Relaxed structures from a DFT study of Zn on Al's site at the Al core of the 30° Shockley partial in AlSb (F-43m)

They can include metastable forms and reference structures, such as a clean host or a free molecule. Learned potentials proposed many of the starting structures, and made any amorphous part.

The defect in the dipole's cell (Al287Sb288Zn, net moment 1 μB), relaxed in r2SCAN:
576
Lattice="23.3494 -21.4254 1.0394 22.1577 21.4254 -0.9375 0 0 17.4789" pbc="T T T"
Sb 13.612 10.253 -0.402
Al 16.155 11.137 -0.265
Al 31.293 11.139 -0.328
Sb 18.731 6.684 -0.211
Sb 26.309 6.668 -0.173
Al 21.26 7.565 -0.173
Al 28.821 7.558 -0.229
Sb 21.229 10.239 -0.192
Sb 28.789 10.228 -0.239
Al 23.754 11.123 -0.185
Sb 16.18 13.817 -0.247
Al 18.717 14.704 -0.163
Al 26.271 14.688 -0.181
Sb 23.87 3.104 -0.085
Al 18.803 4.013 -0.136
Al 26.383 3.997 -0.107
Sb 23.754 13.799 -0.15
Sb 18.792 17.381 -0.075
Sb 26.298 17.363 -0.1
Al 24.003 0.433 0.049
Al 16.576 0.459 0.05
Al 21.326 18.282 -0.044
Sb 14.12 -0.487 0.137
Al 14.142 -3.168 0.299
Al 29.265 -3.126 0.263
Sb 31.913 -7.562 0.422
Sb 34.471 -3.912 0.416
Al 11.684 -6.867 0.499
Al 34.449 -6.615 0.518
Sb 11.713 -4.237 0.507
Sb 9.136 -7.631 0.641
Al 6.642 -3.152 0.77
Al 37.049 -3.079 0.879
Sb 6.696 -0.458 0.93
Al 4.247 0.485 1.04
Sb 44.874 -0.459 1.149
Al 42.365 0.448 1.201
Sb 37.187 -0.407 1.333
Sb 4.609 3.141 1.317
Al 7.177 4.013 1.392
Sb 7.238 6.692 1.494
Al 37.575 4.09 1.615
Sb 37.619 6.75 1.655
Al 9.79 7.55 1.701
Sb 12.441 3.075 1.825
Sb 35.073 3.255 1.817
Al 32.584 7.621 1.813
Sb 32.568 10.281 1.833
Al 12.346 11.175 1.76
Sb 14.912 6.684 1.868
Sb 30.093 6.68 1.946
Sb 17.43 10.246 1.932
Sb 10.437 -0.669 1.996
Al 14.969 4.008 1.953
Al 30.155 4.004 2.022
Sb 22.527 6.671 2.02
Al 17.449 7.57 1.96
Al 25.048 7.556 2.013
Sb 25.013 10.229 1.997
Al 19.963 11.132 1.99
Al 27.53 11.114 1.955
Sb 19.977 13.809 2.024
Sb 27.521 13.785 1.986
Al 22.504 14.699 2.045
Sb 32.742 -0.459 2.149
Sb 20.079 3.114 2.072
Sb 27.652 3.105 2.081
Al 22.601 3.999 2.089
Sb 22.561 17.376 2.134
Al 25.082 18.281 2.112
Sb 25.302 -0.461 2.231
Al 27.812 0.433 2.201
Sb 17.735 -0.449 2.295
Al 12.821 0.449 2.253
Al 20.244 0.447 2.25
Sb 20.394 -18.298 2.386
Al 22.916 -17.392 2.351
Sb 22.99 -14.716 2.437
Al 25.518 -13.825 2.449
Sb 22.927 -4.015 2.379
Al 17.878 -3.121 2.405
Al 25.449 -3.132 2.388
Al 17.973 -13.802 2.503
Sb 17.977 -11.132 2.531
Sb 25.546 -11.147 2.482
Al 28.079 -10.262 2.53
Al 20.494 -10.247 2.483
Sb 20.47 -7.574 2.466
Sb 28.072 -7.584 2.502
Al 15.42 -6.705 2.549
Al 22.991 -6.688 2.45
Sb 15.378 -4.03 2.499
Sb 30.565 -4.015 2.486
Al 33.096 -3.09 2.532
Al 30.607 -6.693 2.582
Al 10.399 -3.283 2.618
Al 35.065 0.709 2.613
Sb 33.167 -11.179 2.689
Al 12.935 -10.286 2.674
Sb 12.921 -7.624 2.709
Sb 35.717 -7.554 2.739
Al 7.873 -6.758 2.841
Sb 7.886 -4.093 2.903
Al 38.269 -6.699 2.97
Al 8.16 0.458 2.999
Sb 38.324 -4.019 3.06
Al 40.886 -3.147 3.158
Sb 3.07 -0.46 3.228
Al 0.573 0.457 3.284
Sb 41.146 -0.474 3.382
Al 38.65 0.402 3.47
Sb 8.501 3.083 3.561
Sb 38.802 3.103 3.742
Al 11.078 3.913 3.942
Sb 11.075 6.616 3.916
Al 36.366 7.617 3.86
Al 33.869 4.178 4.013
Sb 33.831 6.816 4.001
Al 13.61 7.556 4.029
Sb 13.612 10.25 3.971
Al 31.309 11.136 4.041
Al 28.833 7.567 4.137
Sb 28.797 10.238 4.13
Al 16.153 11.136 4.105
Sb 16.174 13.818 4.13
Sb 16.257 3.114 4.179
Sb 31.428 3.104 4.189
Al 18.793 4.001 4.237
Sb 18.725 6.674 4.159
Sb 26.321 6.67 4.195
Al 21.255 7.561 4.197
Sb 21.231 10.237 4.176
Al 23.755 11.126 4.184
Sb 23.766 13.803 4.217
Al 18.714 14.699 4.213
Al 26.286 14.697 4.187
Sb 23.879 3.108 4.283
Al 26.39 3.996 4.26
Sb 18.772 17.376 4.309
Sb 26.342 17.377 4.265
Al 21.307 18.279 4.332
Sb 21.544 -0.453 4.425
Sb 29.027 -0.464 4.429
Al 24.051 0.438 4.412
Al 31.526 0.409 4.36
Al 16.41 0.451 4.447
Sb 24.161 -18.291 4.53
Al 26.699 -17.386 4.547
Al 19.145 -17.397 4.589
Sb 26.779 -14.71 4.638
Al 21.732 -13.821 4.631
Sb 24.258 -7.58 4.644
Sb 19.15 -4.017 4.586
Sb 26.732 -4.025 4.593
Al 21.661 -3.124 4.555
Al 29.259 -3.129 4.637
Sb 13.88 -0.469 4.563
Sb 19.214 -14.717 4.669
Al 29.32 -13.824 4.708
Sb 21.75 -11.144 4.664
Sb 29.359 -11.142 4.728
Al 16.721 -10.252 4.728
Al 24.275 -10.256 4.663
Sb 16.698 -7.583 4.718
Al 19.21 -6.689 4.653
Al 26.789 -6.699 4.673
Al 14.099 -3.138 4.673
Sb 14.214 -11.155 4.827
Al 31.901 -10.253 4.849
Sb 31.918 -7.558 4.791
Sb 34.483 -3.909 4.785
Al 11.625 -6.694 4.876
Al 34.455 -6.616 4.891
Sb 11.59 -3.997 4.891
Sb 9.13 -7.62 5.012
Al 6.709 -3.156 5.134
Al 37.071 -3.109 5.247
Sb 6.97 -0.473 5.238
Al 35.12 0.711 5.235
Al 4.438 0.455 5.369
Sb 44.819 -0.463 5.552
Al 42.322 0.449 5.622
Sb 37.438 -0.477 5.688
Sb 4.637 3.127 5.674
Al 7.194 4.003 5.741
Al 37.61 4.087 5.947
Sb 7.248 6.685 5.851
Sb 37.631 6.747 6.021
Sb 35.124 3.229 6.138
Al 9.796 7.549 6.064
Al 12.345 11.176 6.131
Sb 12.4 3.048 6.218
Sb 14.899 6.664 6.243
Al 32.583 7.623 6.215
Sb 32.568 10.282 6.219
Al 14.946 3.982 6.332
Sb 30.091 6.681 6.317
Al 17.44 7.557 6.328
Sb 17.428 10.233 6.297
Al 27.528 11.111 6.324
Sb 20.083 3.115 6.439
Al 30.155 4.006 6.355
Sb 22.528 6.672 6.388
Al 25.049 7.556 6.377
Sb 25.011 10.228 6.365
Al 19.961 11.124 6.358
Sb 19.982 13.8 6.39
Sb 27.514 13.781 6.361
Al 22.508 14.696 6.409
Sb 32.976 -0.396 6.501
Sb 27.652 3.105 6.453
Al 22.604 4 6.455
Sb 22.57 17.373 6.492
Al 25.092 18.285 6.466
Sb 17.762 -0.454 6.596
Sb 25.291 -0.461 6.628
Al 20.263 0.447 6.581
Al 27.798 0.434 6.609
Al 22.908 -17.389 6.726
Sb 20.384 -18.296 6.761
Sb 22.987 -14.712 6.809
Al 25.514 -13.815 6.821
Sb 20.469 -7.572 6.842
Al 22.99 -6.689 6.823
Sb 15.38 -4.036 6.84
Sb 22.926 -4.015 6.754
Sb 30.594 -3.992 6.849
Al 17.88 -3.125 6.759
Al 25.448 -3.132 6.759
Al 12.665 0.43 6.805
Al 17.982 -13.799 6.869
Sb 17.979 -11.129 6.906
Sb 25.548 -11.138 6.851
Al 28.082 -10.252 6.903
Al 20.496 -10.245 6.855
Sb 28.083 -7.572 6.871
Al 15.426 -6.709 6.904
Al 33.13 -3.053 6.902
Al 12.934 -10.288 7.01
Sb 12.924 -7.628 7.004
Al 30.621 -6.676 6.952
Sb 33.168 -11.18 7.058
Sb 35.712 -7.553 7.115
Al 7.866 -6.767 7.22
Al 10.373 -3.279 7.193
Sb 7.863 -4.106 7.31
Al 38.264 -6.703 7.354
Sb 38.308 -4.022 7.45
Al 40.868 -3.141 7.545
Sb 3.122 -0.455 7.525
Al 0.622 0.458 7.61
Al 7.999 0.486 7.554
Sb 10.368 -0.661 7.809
Sb 41.068 -0.461 7.808
Al 38.571 0.482 7.922
Sb 8.461 3.113 7.952
Sb 38.792 3.154 8.125
Al 36.367 7.623 8.223
Al 11.055 3.927 8.324
Sb 11.065 6.625 8.289
Sb 13.611 10.249 8.34
Al 33.877 4.046 8.353
Sb 33.863 6.721 8.363
Al 13.604 7.557 8.399
Al 31.292 11.139 8.41
Sb 16.277 3.115 8.546
Sb 18.73 6.685 8.53
Al 28.822 7.556 8.505
Sb 21.228 10.239 8.549
Sb 28.789 10.228 8.499
Al 16.157 11.127 8.471
Sb 16.185 13.802 8.496
Sb 31.402 3.132 8.554
Al 18.801 4.014 8.603
Al 26.384 3.997 8.628
Sb 26.309 6.669 8.565
Al 21.259 7.566 8.565
Al 23.752 11.124 8.554
Sb 23.753 13.799 8.591
Al 18.72 14.697 8.576
Al 26.27 14.689 8.558
Sb 26.297 17.364 8.64
Al 31.659 0.475 8.667
Sb 23.871 3.105 8.653
Sb 18.795 17.373 8.668
Al 21.329 18.278 8.694
Sb 21.493 -0.452 8.803
Sb 29.139 -0.453 8.779
Al 24.006 0.434 8.787
Al 16.574 0.459 8.788
Sb 24.175 -18.291 8.891
Al 26.711 -17.389 8.904
Al 21.648 -3.123 8.925
Sb 14.118 -0.487 8.876
Al 19.154 -17.391 8.969
Sb 19.216 -14.712 9.042
Sb 26.785 -14.712 8.998
Al 21.735 -13.818 9.004
Sb 21.755 -11.142 9.035
Al 24.28 -10.252 9.034
Sb 24.267 -7.576 9.012
Al 19.196 -6.686 9.024
Al 26.796 -6.691 9.04
Sb 19.133 -4.012 8.958
Sb 26.742 -4.014 8.959
Al 14.142 -3.168 9.038
Al 29.274 -3.126 8.999
Al 29.327 -13.835 9.071
Sb 29.361 -11.15 9.096
Al 16.709 -10.251 9.098
Sb 16.681 -7.579 9.091
Sb 14.192 -11.134 9.195
Al 31.9 -10.256 9.219
Sb 31.914 -7.561 9.163
Al 11.684 -6.866 9.238
Sb 11.712 -4.236 9.246
Sb 34.464 -3.909 9.169
Al 34.449 -6.616 9.272
Sb 9.135 -7.631 9.381
Al 6.642 -3.151 9.51
Al 37.048 -3.123 9.656
Sb 6.695 -0.458 9.669
Al 4.245 0.485 9.78
Sb 44.897 -0.465 9.899
Al 42.397 0.443 9.968
Sb 37.267 -0.444 10.08
Sb 4.607 3.141 10.056
Al 7.176 4.011 10.132
Sb 7.237 6.69 10.233
Al 37.611 4.097 10.35
Sb 37.626 6.755 10.39
Al 9.789 7.549 10.441
Al 32.584 7.621 10.544
Al 12.344 11.178 10.5
Sb 12.44 3.075 10.565
Sb 35.098 3.274 10.581
Sb 14.911 6.684 10.608
Sb 32.568 10.28 10.571
Sb 10.435 -0.668 10.734
Al 14.969 4.008 10.693
Al 30.15 4.01 10.749
Sb 30.092 6.683 10.683
Al 17.448 7.573 10.701
Al 25.045 7.558 10.75
Sb 17.428 10.248 10.675
Sb 25.011 10.23 10.736
Al 19.96 11.133 10.731
Al 27.528 11.115 10.692
Sb 27.52 13.786 10.725
Sb 20.077 3.115 10.811
Sb 27.65 3.106 10.817
Al 22.599 4 10.825
Sb 22.525 6.672 10.759
Sb 19.974 13.809 10.768
Al 22.501 14.698 10.786
Al 27.82 0.434 10.934
Sb 22.557 17.374 10.877
Al 25.08 18.28 10.853
Sb 25.308 -0.46 10.967
Sb 32.787 -0.468 10.958
Sb 17.733 -0.449 11.033
Al 12.82 0.449 10.992
Al 20.24 0.447 10.987
Sb 20.405 -18.3 11.128
Al 22.923 -17.391 11.092
Sb 22.93 -4.014 11.117
Al 17.878 -3.121 11.144
Al 25.452 -3.131 11.124
Sb 22.992 -14.715 11.178
Al 17.981 -13.799 11.241
Al 25.52 -13.824 11.189
Sb 25.546 -11.146 11.221
Al 20.496 -10.245 11.222
Sb 20.471 -7.572 11.205
Sb 28.072 -7.583 11.241
Al 22.992 -6.687 11.189
Sb 15.377 -4.03 11.238
Sb 30.563 -4.011 11.22
Al 35.141 0.704 11.225
Sb 17.979 -11.129 11.27
Al 28.079 -10.261 11.27
Al 15.42 -6.704 11.288
Al 30.607 -6.692 11.325
Al 33.108 -3.13 11.323
Sb 33.166 -11.181 11.43
Al 12.935 -10.285 11.412
Sb 12.921 -7.623 11.448
Al 10.398 -3.282 11.357
Sb 35.719 -7.555 11.486
Al 7.872 -6.756 11.579
Sb 7.885 -4.092 11.643
Al 38.274 -6.687 11.703
Al 8.16 0.458 11.739
Sb 38.308 -4.032 11.824
Al 40.856 -3.17 11.891
Sb 3.077 -0.462 11.974
Al 0.582 0.454 12.036
Sb 41.15 -0.491 12.129
Al 38.672 0.423 12.235
Sb 8.501 3.083 12.3
Sb 38.824 3.118 12.482
Al 36.37 7.618 12.597
Al 11.078 3.913 12.682
Al 33.84 4.191 12.75
Sb 11.075 6.616 12.656
Sb 33.83 6.826 12.737
Sb 13.612 10.252 12.711
Al 13.61 7.559 12.769
Al 16.15 11.149 12.848
Al 31.307 11.14 12.776
Sb 16.256 3.114 12.919
Sb 31.405 3.121 12.93
Sb 18.724 6.677 12.9
Sb 26.317 6.672 12.932
Al 21.254 7.563 12.937
Al 28.829 7.57 12.873
Sb 21.229 10.238 12.917
Sb 28.795 10.241 12.867
Al 23.754 11.127 12.924
Sb 16.165 13.829 12.876
Al 26.285 14.696 12.927
Sb 23.874 3.108 13.019
Al 18.792 4.003 12.977
Al 26.384 3.999 12.995
Sb 23.764 13.804 12.958
Al 18.704 14.704 12.954
Sb 26.341 17.376 13.006
Al 24.043 0.438 13.142
Al 31.505 0.435 13.117
Sb 18.759 17.38 13.05
Al 21.295 18.275 13.072
Sb 21.539 -0.454 13.16
Sb 29.019 -0.468 13.166
Al 16.409 0.451 13.186
Sb 24.163 -18.293 13.273
Al 19.166 -17.389 13.332
Al 26.699 -17.388 13.289
Sb 19.151 -4.017 13.325
Sb 26.729 -4.024 13.332
Al 21.661 -3.125 13.293
Sb 13.88 -0.468 13.302
Sb 19.219 -14.711 13.41
Sb 26.778 -14.712 13.378
Al 21.737 -13.818 13.371
Al 29.317 -13.828 13.448
Sb 21.752 -11.141 13.404
Al 24.276 -10.254 13.402
Sb 24.258 -7.579 13.383
Al 19.21 -6.689 13.392
Al 26.788 -6.699 13.412
Al 14.099 -3.138 13.412
Al 29.258 -3.135 13.377
Sb 29.355 -11.147 13.468
Al 16.721 -10.251 13.467
Sb 16.697 -7.583 13.457
Sb 31.91 -7.57 13.531
Sb 34.5 -3.922 13.522
Sb 14.213 -11.154 13.564
Al 31.895 -10.259 13.589
Al 11.625 -6.694 13.615
Al 34.437 -6.604 13.628
Sb 11.59 -3.997 13.63
Sb 9.129 -7.618 13.749
Al 6.707 -3.157 13.874
Zn 37.045 -3.152 13.969
Sb 6.974 -0.474 13.98
Al 4.443 0.454 14.112
Al 35.082 0.724 14.169
Sb 44.814 -0.466 14.296
Sb 37.387 -0.518 14.372
Al 42.313 0.442 14.369
Sb 4.638 3.126 14.416
Al 7.195 4.003 14.482
Sb 7.249 6.685 14.591
Al 37.619 4.09 14.685
Sb 37.626 6.75 14.76
Al 9.796 7.551 14.803
Sb 35.106 3.272 14.878
Al 12.346 11.186 14.868
Sb 12.401 3.049 14.958
Sb 14.899 6.666 14.982
Al 32.576 7.632 14.952
Sb 17.425 10.24 15.039
Sb 32.565 10.289 14.954
Al 14.947 3.983 15.072
Al 30.135 4.018 15.102
Sb 22.529 6.672 15.127
Sb 30.084 6.69 15.055
Al 17.439 7.562 15.07
Al 25.048 7.556 15.117
Sb 25.011 10.228 15.105
Al 19.959 11.128 15.099
Al 27.528 11.11 15.064
Sb 19.978 13.804 15.13
Sb 27.515 13.78 15.101
Sb 20.084 3.115 15.178
Sb 27.638 3.107 15.188
Al 22.604 4 15.195
Al 22.505 14.697 15.15
Sb 22.565 17.374 15.232
Al 25.087 18.284 15.206
Sb 17.762 -0.454 15.335
Sb 32.914 -0.425 15.253
Al 20.263 0.447 15.32
Al 27.77 0.434 15.337
Sb 25.271 -0.464 15.358
Sb 20.386 -18.301 15.505
Al 22.908 -17.391 15.468
Sb 22.986 -14.714 15.55
Sb 22.924 -4.017 15.494
Al 17.88 -3.125 15.498
Al 25.445 -3.134 15.499
Al 12.667 0.431 15.545
Al 17.98 -13.798 15.609
Al 25.513 -13.817 15.562
Sb 17.977 -11.129 15.645
Sb 25.546 -11.14 15.591
Al 28.08 -10.255 15.642
Al 20.495 -10.246 15.595
Sb 20.468 -7.573 15.581
Sb 28.078 -7.575 15.612
Al 15.426 -6.709 15.643
Al 22.988 -6.69 15.563
Sb 15.38 -4.036 15.579
Sb 30.58 -3.996 15.595
Al 33.128 -3.096 15.615
Al 12.934 -10.288 15.749
Sb 12.924 -7.628 15.743
Al 30.615 -6.68 15.688
Sb 33.17 -11.179 15.796
Sb 35.716 -7.545 15.845
Al 10.373 -3.278 15.933
Al 7.867 -6.768 15.959
Sb 7.864 -4.107 16.05
Al 38.259 -6.655 16.096
Sb 38.29 -3.983 16.165
Al 40.834 -3.147 16.288
Sb 3.121 -0.455 16.265
Al 0.621 0.456 16.348
Al 8.002 0.486 16.295
Sb 10.37 -0.661 16.549
Sb 41.002 -0.455 16.528
Al 38.485 0.506 16.633
Sb 8.463 3.114 16.692
Sb 38.78 3.165 16.873
Sb 11.066 6.627 17.029
Al 36.363 7.622 16.967
Al 11.056 3.929 17.064
Al 33.851 4.068 17.112
Sb 33.852 6.736 17.099
Al 13.605 7.56 17.138
Sb 16.279 3.115 17.286
Sb 31.382 3.135 17.288
Al 31.589 0.474 17.404
Sb 21.491 -0.453 17.542
Sb 29.088 -0.457 17.503
Sb 24.175 -18.292 17.633
Al 26.711 -17.389 17.644
Al 19.145 -17.388 17.706
Sb 26.784 -14.713 17.738
Al 21.731 -13.819 17.743
Sb 19.133 -4.013 17.697
Sb 26.736 -4.018 17.702
Al 21.647 -3.124 17.665
Sb 19.212 -14.711 17.782
Al 29.326 -13.835 17.81
Sb 29.36 -11.15 17.835
Sb 21.753 -11.142 17.774
Al 16.708 -10.251 17.838
Al 24.277 -10.254 17.774
Sb 16.68 -7.579 17.831
Sb 24.263 -7.578 17.753
Al 19.195 -6.687 17.764
Al 26.792 -6.694 17.781
Sb 14.19 -11.134 17.935
Al 31.9 -10.256 17.956
